crystal, symmetry, case, theory, result, experiment
FeBrCl2, C2/m, -, r2SCAN+rVV10, density 3.52 g/cm³; decomposition energy (negative if stable) 0 meV per atom; energy of cohesion 3.25 eV per atom, -
Sn4Ni4VTi3, P-43m, -, DFT (r2SCAN), density 7.32 g/cm³; decomposition energy (negative if stable) 29 meV per atom; energy of cohesion 4.65 eV per atom; DOS at the Fermi level 0.23 per eV per atom, -
Fe2NaOCl5, P1, -, r2SCAN+U, density 2.48 g/cm³; decomposition energy (negative if stable) 52 meV per atom, -
PdBa4H2F6, I4/mmm, -, r2SCAN+rVV10, density 5.23 g/cm³; decomposition energy (negative if stable) 19 meV per atom; energy of cohesion 4.89 eV per atom, -
Na6Si2O7, P1, -, DFT (r2SCAN), density 2.48 g/cm³; decomposition energy (negative if stable) 28 meV per atom; energy of cohesion 4.74 eV per atom, -
Tl2HgTe4, I-42d, no spin, r2SCAN+rVV10, density 7.54 g/cm³; energy of cohesion 2.37 eV per atom; DOS at the Fermi level 0.022 per eV per atom, -
MnTiI4, R-3m, -, r2SCAN+U+rVV10, density 4.93 g/cm³; decomposition energy (negative if stable) 1 meV per atom, -
BaKAs, P4/nmm, -, DFT (PBE), density 3.16 g/cm³; decomposition energy (negative if stable) 47 meV per atom; energy of cohesion 2.63 eV per atom, -
K4RbCsO3, I4mm, -, DFT (r2SCAN), density 3.45 g/cm³; energy of cohesion 2.60 eV per atom, -
TlReO4, I41/amd, -, DFT (r2SCAN), density 6.01 g/cm³; energy of cohesion 5.08 eV per atom, TlReO4 (phase not stated): density = 6.89 g/cm³
CoSnC4O4Cl3, R3, -, r2SCAN+rVV10, density 2.61 g/cm³; decomposition energy (negative if stable) 247 meV per atom; energy of cohesion 5.05 eV per atom, -
BiTlK2Cl6, Pc, -, r2SCAN+rVV10, density 3.81 g/cm³; energy of cohesion 3.14 eV per atom, -